DFT-r2SCAN gives a neutral Mg vacancy (site 3 of 3) in Mg6CoNiO8 (P4/mmm) (32-atom cell) (remark: doubtful: the moment doesn't fit the electron count, so bands are partly filled on this k-mesh) a net spin moment of the cell of 11.42 μB and a largest spin moment on one atom of 2.998 μB.

TASK predicts that V substituting for Nb in 2H-NbS2 (P63/mmc) (1 in 8) (remark: doubtful) has a net spin moment of the cell of 3.831 μB.

DFT-PBEsol gives a substitutional bismuth impurity at the silicon site in ZnSiO3 (Ibam) (site fraction 1/8) a net spin moment of the cell of 1 μB and a largest spin moment on one atom of 0.199 μB.

PBEsol+D3(BJ) gives a neutral Br-on-Ge antisite in Cs2GeBr6 (Fm-3m) (36-atom cell) a net spin moment of the cell of 1 μB and a largest spin moment on one atom of 0.369 μB.

DFT-r2SCAN gives a substitutional nitrogen impurity at the oxygen site (5-fold site) in strontium titanium oxide SrTiO3 (Imma) (N doping level: 16.7%) a net spin moment of the cell of 1 μB and a largest spin moment on one atom of 0.678 μB.

MS0 predicts that a substitutional antimony impurity at the sulfur site in corundum-type In2S3 (site fraction 1/24) has a net spin moment of the cell of 1 μB and a largest spin moment on one atom of 0.232 μB.

DFT-r2SCAN predicts that neutral interstitial fluorine in scandium indium fluoride Sc2InF7 (Cmmm) (calculated in a cell of 30 atoms) has a net spin moment of the cell of 1 μB and a largest spin moment on one atom of 0.265 μB.

r2SCAN+D4 gives a neutral Al vacancy (next to 4 As) in GaAl3PAs3 (P3m1) (32-atom cell) (remark: doubtful: the moment doesn't fit the electron count, so bands are partly filled on this k-mesh) a net spin moment of the cell of 1.111 μB and a largest spin moment on one atom of 0.267 μB.

DFT-PBEsol gives a substitutional fluorine impurity at the oxygen site (3-fold site) in Na2MnTeO6 (R3) (site fraction 1/24) (remark: doubtful: the moment doesn't fit the electron count, so bands are partly filled on this k-mesh) a net spin moment of the cell of 12.9 μB and a largest spin moment on one atom of 3.221 μB.

DFT-r2SCAN predicts that a neutral fluorine-site vacancy in rubidium mercury gallium fluoride RbHgGaF6 (P312) (calculated in a cell of 27 atoms) has a net spin moment of the cell of 1 μB and a largest spin moment on one atom of 0.293 μB.

DFT (LDA) predicts that a substitutional carbon impurity at the nitrogen site in Sc3NO3 (P2_1/m) (site fraction 1/4) has a net spin moment of the cell of 0.993 μB and a largest spin moment on one atom of 0.433 μB.

DFT-r2SCAN gives a neutral antimony antisite on the strontium site in SrSbO2Cl (Cmcm) (calculated in a cell of 30 atoms) a net spin moment of the cell of 0.999 μB and a largest spin moment on one atom of 0.300 μB.

DFT-HSE06 predicts that a substitutional sulfur impurity at the arsenic site in CuAl3As2Se2 (P-4m2) (site fraction 1/8) (remark: doubtful) has a net spin moment of the cell of 0.000 μB and a largest spin moment on one atom of 0.000 μB.

N12 gives a substitutional magnesium impurity at the sodium site (site 3 of 3) in sodium indium chloride Na3InCl6 (R3) (site fraction 1/9) (remark: doubtful: the moment doesn't fit the electron count, so bands are partly filled on this k-mesh) a net spin moment of the cell of 0.778 μB and a largest spin moment on one atom of 0.275 μB.

DFT-PBEsol predicts that a substitutional barium impurity at the potassium site (site 1 of 2) in potassium scandium thallium chloride K2ScTlCl6 (R3) (site fraction 1/8) has a net spin moment of the cell of 1 μB and a largest spin moment on one atom of 0.179 μB.

DFT (LDA) gives a neutral astatine-site vacancy in La2Cl5At (Pm) (calculated in a cell of 32 atoms) a net spin moment of the cell of 1 μB and a largest spin moment on one atom of 0.413 μB.